Calculated properties

* Ti$_2$Ni$_2$In intermetallic in P4$_2$/mnm: r2SCAN average Ti Bader charge 1.36 e, average Ni Bader charge -1.20 e, average In Bader charge -0.33 e